Task: estimate the PBEsol on r2SCAN geometries result for an Ir atom dissolved interstitially in amorphous Ni₅₅W₄₅ (inserted into the largest voids, then relaxed, average over sites) (remark: the same calculation in r2SCAN missed its lab check; a learned potential made the glass; single hops understate the barrier to diffusion).
Answer: lowest hopping barrier (single jump) 2.29 eV